Calculated properties

An In atom (with a share of the trapped electrons; neighbours O at 2.06, 2.13 and 2.15 Å; nearest metal In at 2.73 Å; 2.67 Å from the defect) at interstitial H (charge -1; as a hydroxyl; nearest metals Zn at 2.6 Å, In at 2.7 Å, Ga at 2.8 Å, Zn at 2.8 Å and In at 2.8 Å) in a-In–Ga–Zn–O with cation ratio In:Ga:Zn = 5:1:6 was studied in LAK on r2SCAN geometries (remark: such values missed their lab check, which had only other elements; a learned potential made the glass; it may ionize in a larger cell; metals trap two of the electrons, and in HSE06 such forms are almost never as stable as charge +1; the sign means little, as η is near 1), where its quadrupole coupling C_Q of ¹¹⁵In equals 236 MHz and its field-gradient asymmetry η equals 0.92.
An In atom (with a share of the trapped electrons; neighbours O at 2.06, 2.09, 2.14 and 2.24 Å; nearest metal Zn at 3.13 Å; 2.09 Å from the defect) at an O vacancy (charge 0; the missing O was bonded to 3 In and 1 Zn; nearest metals Zn at 1.9 Å, In at 1.9 Å, In at 2.1 Å, In at 2.3 Å and Ga at 3.3 Å) in a-In–Ga–Zn–O with cation ratio In:Ga:Zn = 2:1:3 was studied in LAK on r2SCAN geometries (remark: such values missed their lab check, which had only other elements; a learned potential made the glass; the sign means little, as η is near 1), where its quadrupole coupling C_Q of ¹¹⁵In equals 152 MHz and its field-gradient asymmetry η equals 0.90.
An In atom (bonded to 5 O at 2.04 to 2.18 Å) in amorphous ternary oxide containing indium and zinc in a mole ratio of 2 to 1 (defect-free, quenched sample 4) was studied in HSE06 on r2SCAN geometries (remark: such values missed their lab check, which had only other elements; a learned potential made the glass), where its quadrupole coupling C_Q of ¹¹⁵In equals 299 MHz.
Within r²SCAN, an In atom (bonded to 5 O and 1 H; to 5 O without the defect; 1.98 Å from the defect) at interstitial H (charge -1; as H on metal; nearest metals In at 1.8 Å, In at 2.0 Å, In at 3.0 Å, In at 3.4 Å and Ga at 3.5 Å) in amorphous ternary oxide containing indium and gallium in a mole ratio of 2 to 1 (remark: such values missed their lab check, which had only other elements; a learned potential made the glass; usually not the lowest form at this charge; includes a lasting rearrangement of the glass) is found to have a quadrupole coupling C_Q of ¹¹⁵In of 189 MHz and a field-gradient asymmetry η of 0.73.
An In atom (bonded to 5 O; to 6 O without the defect; 2.31 Å from the defect) at an O vacancy with one H 4.6 Å away (charge -1; as H on metal; the missing O was bonded to 3 In and 1 Zn; the metals nearest to the vacant site are In at 1.7 Å, In at 2.3 Å, In at 2.5 Å, In at 2.5 Å and Zn at 3.5 Å) in amorphous ternary oxide containing indium and zinc in a mole ratio of 1 to 1 was studied in r²SCAN (remark: such values missed their lab check, which had only other elements; a learned potential made the glass; it may ionize in a larger cell; metals trap two of the electrons, and in HSE06 such forms are almost never as stable as charge +1), where its quadrupole coupling C_Q of ¹¹⁵In equals 259 MHz and its field-gradient asymmetry η equals 0.52.
An In atom (bonded to 6 O; 2.60 Å from the defect) at interstitial H (charge +1; as a hydroxyl; nearest metals In at 2.5 Å, In at 2.6 Å, In at 2.6 Å, In at 2.7 Å and In at 3.2 Å) in a-In–Ga–Zn–O with cation ratio In:Ga:Zn = 10:1:1 was studied in HSE06 on r2SCAN geometries (remark: such values missed their lab check, which had only other elements; a learned potential made the glass; the sign means little, as η is near 1), where its quadrupole coupling C_Q of ¹¹⁵In equals 73 MHz.
Within LAK on r2SCAN geometries, an In atom (neighbours O at 2.03, 2.14, 2.17, 2.21 and 2.61 Å; H at 1.85 Å; nearest metal In at 3.20 Å; 1.85 Å from the defect) at an O vacancy holding two H (charge 0; as two H on metals; the missing O was bonded to 3 Ga; nearest metals Ga at 1.6 Å, Ga at 2.1 Å, Ga at 2.4 Å, In at 3.3 Å and Ga at 3.4 Å) in amorphous ternary oxide containing indium and gallium in a mole ratio of 1 to 1 (remark: such values missed their lab check, which had only other elements; a learned potential made the glass; includes a lasting rearrangement of the glass) is found to have a quadrupole coupling C_Q of ¹¹⁵In of -267 MHz and a field-gradient asymmetry η of 0.46.
An In atom (bonded to 5 O; 2.87 Å from the defect) at interstitial H (charge +1; as a hydroxyl; nearest metals In at 2.6 Å, In at 2.7 Å, In at 2.8 Å, In at 2.9 Å and In at 3.0 Å) in amorphous In-Zn oxide (In:Zn = 5:1) was studied in HSE06 on r2SCAN geometries (remark: such values missed their lab check, which had only other elements; a learned potential made the glass), where its quadrupole coupling C_Q of ¹¹⁵In equals -257 MHz.
Within r²SCAN, an In atom (bonded to 6 O at 2.13 to 2.24 Å) in a-In–Ga–Zn–O with cation ratio In:Ga:Zn = 3:1:1 (defect-free, quenched sample 8) (remark: such values missed their lab check, which had only other elements; a learned potential made the glass) is found to have a quadrupole coupling C_Q of ¹¹⁵In of 159 MHz and a field-gradient asymmetry η of 0.14.
An In atom (bonded to 5 O; 3.69 Å from the defect) at two interstitial H from a split H2 (charge 0; as one H on metal and a hydroxyl; the metals nearest to either H are Zn at 1.7 Å, Zn at 1.7 Å, Zn at 2.3 Å, Ga at 2.4 Å and Ga at 2.6 Å) in amorphous InGaZnO4 of low density (5.53 g/cm³) was studied in r²SCAN (remark: such values missed their lab check, which had only other elements; a learned potential made the glass), where its quadrupole coupling C_Q of ¹¹⁵In equals 160 MHz and its field-gradient asymmetry η equals 0.87.
An In atom (neighbours O at 2.16, 2.17, 2.20, 2.27, 2.33 and 2.33 Å; nearest metal In at 3.31 Å; 2.8 Å from the defect) at interstitial H (charge +1; as a hydroxyl; nearest metals In at 2.7 Å, In at 2.7 Å, In at 2.8 Å, Ga at 3.1 Å and In at 3.5 Å) in amorphous ternary oxide containing indium and gallium in a mole ratio of 3 to 1 was studied in r²SCAN (remark: such values missed their lab check, which had only other elements; a learned potential made the glass), where its quadrupole coupling C_Q of ¹¹⁵In equals 160 MHz and its field-gradient asymmetry η equals 0.50.
Within HSE06 on r2SCAN geometries, an In atom (bonded to 6 O; 3.82 Å from the defect) at an O vacancy (charge +2; the missing O was bonded to 1 In and 2 Ga; nearest metals Ga at 1.8 Å, In at 2.4 Å, Ga at 2.7 Å, Ga at 3.2 Å and In at 3.6 Å) in amorphous In-Ga-Zn oxide (In:Ga:Zn = 1:1:2) (remark: such values missed their lab check, which had only other elements; a learned potential made the glass) is found to have a quadrupole coupling C_Q of ¹¹⁵In of 120 MHz.
Within r²SCAN, an In atom (bonded to 6 O; 3.75 Å from the defect) at an O vacancy holding two H (charge 0; as two H on metals; the missing O was bonded to 2 In, 1 Ga and 1 Zn; nearest metals In at 2.0 Å, In at 2.2 Å, Ga at 2.3 Å, Zn at 2.8 Å and Ga at 3.3 Å) in a-In–Ga–Zn–O with cation ratio In:Ga:Zn = 3:1:2 (remark: such values missed their lab check, which had only other elements; a learned potential made the glass; includes a lasting rearrangement of the glass) is found to have a quadrupole coupling C_Q of ¹¹⁵In of 355 MHz and a field-gradient asymmetry η of 0.56.
Within HSE06 on r2SCAN geometries, an In atom (bonded to 6 O at 2.03 to 2.30 Å) in amorphous In-Ga oxide (In:Ga = 1:2) (defect-free, quenched sample 4) (remark: such values missed their lab check, which had only other elements; a learned potential made the glass) is found to have a quadrupole coupling C_Q of ¹¹⁵In of 226 MHz.
An In atom (bonded to 5 O; 2.51 Å from the defect) at interstitial H (charge +1; as a hydroxyl; nearest metals Zn at 2.3 Å, Zn at 2.4 Å, In at 2.5 Å, In at 2.7 Å and Zn at 2.9 Å) in amorphous In-Zn oxide (In:Zn = 1:5) was studied in HSE06 on r2SCAN geometries (remark: such values missed their lab check, which had only other elements; a learned potential made the glass), where its quadrupole coupling C_Q of ¹¹⁵In equals -190 MHz.
Within r²SCAN, an In atom (bonded to 6 O; 3.95 Å from the defect) at an O vacancy with one H 2.5 Å away (charge -1; as H on metal; the missing O was bonded to 4 In; the metals nearest to the vacant site are In at 1.9 Å, In at 2.0 Å, In at 2.0 Å, In at 2.4 Å and In at 3.7 Å) in a-In–Ga–Zn–O with cation ratio In:Ga:Zn = 4:1:1 (remark: such values missed their lab check, which had only other elements; a learned potential made the glass; the structure isn't a minimum in HSE06; it may ionize in a larger cell; metals trap two of the electrons, and in HSE06 such forms are almost never as stable as charge +1; includes a lasting rearrangement of the glass) is found to have a quadrupole coupling C_Q of ¹¹⁵In of 109 MHz and a field-gradient asymmetry η of 0.06.
Within HSE06 on r2SCAN geometries, an In atom (bonded to 6 O at 2.02 to 2.49 Å) in amorphous form of In2O3 (defect-free, quenched sample 6) (remark: such values missed their lab check, which had only other elements; a learned potential made the glass) is found to have a quadrupole coupling C_Q of ¹¹⁵In of -322 MHz.
Within LAK on r2SCAN geometries, an In atom (bonded to 5 O; 2.48 Å from the defect) at interstitial H (charge -1; as H on metal; nearest metals Ga at 1.5 Å, In at 2.5 Å, Ga at 2.8 Å, Ga at 2.9 Å and Ga at 3.2 Å) in amorphous ternary oxide containing indium and gallium in a mole ratio of 1 to 5 (remark: such values missed their lab check, which had only other elements; a learned potential made the glass; usually not the lowest form at this charge) is found to have a quadrupole coupling C_Q of ¹¹⁵In of 125 MHz.
Within LAK on r2SCAN geometries, an In atom (bonded to 4 O and 1 H; to 5 O without the defect; 1.84 Å from the defect) at an O vacancy with one H 2.6 Å away (charge -1; as H on metal; the missing O was bonded to 2 In and 1 Zn; the metals nearest to the vacant site are Zn at 1.7 Å, In at 1.7 Å, In at 1.9 Å, In at 3.2 Å and Zn at 3.7 Å) in amorphous In-Zn oxide (In:Zn = 1:2) (remark: such values missed their lab check, which had only other elements; a learned potential made the glass; metals trap two of the electrons, and in HSE06 such forms are almost never as stable as charge +1) is found to have a quadrupole coupling C_Q of ¹¹⁵In of -189 MHz.
Within LAK on r2SCAN geometries, an In atom (bonded to 6 O; 2.85 Å from the defect) at interstitial H (charge +1; as a hydroxyl; nearest metals Ga at 2.4 Å, In at 2.5 Å, In at 2.8 Å, In at 2.9 Å and In at 3.0 Å) in a-In–Ga–Zn–O with cation ratio In:Ga:Zn = 3:2:1 (remark: such values missed their lab check, which had only other elements; a learned potential made the glass) is found to have a quadrupole coupling C_Q of ¹¹⁵In of 191 MHz.
Within r²SCAN, an In atom (bonded to 5 O; 3.58 Å from the defect) at interstitial H (charge -1; as H on metal; nearest metals Ga at 1.7 Å, Ga at 1.8 Å, Ga at 2.7 Å, Ga at 2.9 Å and Zn at 3.2 Å) in a-In–Ga–Zn–O with cation ratio In:Ga:Zn = 1:4:1 (remark: such values missed their lab check, which had only other elements; a learned potential made the glass; usually not the lowest form at this charge) is found to have a quadrupole coupling C_Q of ¹¹⁵In of 273 MHz and a field-gradient asymmetry η of 0.48.
Within HSE06 on r2SCAN geometries, an In atom (with a share of the trapped electrons; neighbours O at 2.14, 2.15 and 2.35 Å; nearest metal Zn at 2.71 Å; 3.26 Å from the defect) at interstitial H (charge -1; as a hydroxyl; nearest metals Ga at 2.3 Å, Zn at 2.4 Å, In at 2.9 Å, Zn at 3.1 Å and In at 3.3 Å) in amorphous In-Ga-Zn oxide (In:Ga:Zn = 2:1:2) (remark: such values missed their lab check, which had only other elements; a learned potential made the glass; the structure isn't a minimum in HSE06; metals trap two of the electrons, and in HSE06 such forms are almost never as stable as charge +1; includes a lasting rearrangement of the glass) is found to have a quadrupole coupling C_Q of ¹¹⁵In of -452 MHz and a field-gradient asymmetry η of 0.29.
Within HSE06 on r2SCAN geometries, an In atom (bonded to 6 O at 2.16 to 2.31 Å) in amorphous ternary oxide containing indium and zinc in a mole ratio of 1 to 3 (defect-free, quenched sample 6) (remark: such values missed their lab check, which had only other elements; a learned potential made the glass) is found to have a quadrupole coupling C_Q of ¹¹⁵In of 82 MHz.
Within HSE06 on r2SCAN geometries, an In atom (bonded to 4 O; to 5 O without the defect; 2.45 Å from the defect) at an O vacancy (charge 0; the missing O was bonded to 1 In, 1 Ga and 1 Zn; nearest metals Ga at 1.6 Å, Zn at 1.8 Å, In at 2.5 Å, Zn at 3.2 Å and Ga at 3.3 Å) in a-In–Ga–Zn–O with cation ratio In:Ga:Zn = 1:2:1 (remark: such values missed their lab check, which had only other elements; a learned potential made the glass) is found to have a quadrupole coupling C_Q of ¹¹⁵In of -238 MHz.